ZnAlON (1 1 0) surface [Pmc21, No. 26] / DFT (r2SCAN) / surface energy: 1.80 J/m2
YIn11N12 (1 0 0) surface [Cmc21, No. 36] / r²SCAN+rVV10 / surface energy: 1.66 J/m2
CoAl5Te3O18 (0 1 0) surface [Cmm2, No. 35], without spin polarization / DFT (r2SCAN) / surface energy: 1.59 J/m2
SrTiPd2Sb2 (1 0 1) surface [I-42d, No. 122] / DFT (r2SCAN) / surface energy: 0.83 J/m2